Calculated properties

GGA-PBE predicts that neutral v_As (site 2 of 7) in In₅Al₂As₇ in Cm (42-atom cell, from the pure elements) (remark: doubtful) has a ΔE_f of 2.15 eV.
PBE+D3(BJ) gives neutral Te_Sb (next to 6 Te) in Sb₂SeTe₂ in R3m (35-atom cell, from the pure elements) a ΔE_f of 0.93 eV.
HSE06@PBE predicts that the GaAl₂P₃ (100) surface in Imm2 (7.7 Å film) has a computed bandgap energy of 2.09 eV.
GGA-PBE predicts that the β-WP₂ (010) surface (22.4 Å film) has a nearest-neighbor distance averaged over all atoms of 2.286 Å, a distance between the top and bottom atomic planes of the slab of 21.44 Å and a minimum distance between any two atoms of 2.158 Å.
GGA-PBE gives the Lu (11-20) surface in P6₃/mmc (7.0 Å film) a surface energy of 1.11 J m⁻².
r²SCAN+rVV10 predicts that the (110) surface of CoRhAl2 in P4/mmm (8.3 Å film) has a total magnetic moment per atom of 0.14 μB/atom.
r²SCAN+D3(BJ) gives the antifluorite Ca₂Si (111) surface (12.4 Å film) a VBM depth below vacuum of 2.90 eV.
PBE+D3(BJ) predicts that a sheet of SnPtS4 in P2/m (1 layer) has an orientationally averaged effective hole mass (harmonic average) of 0.476 mₑ.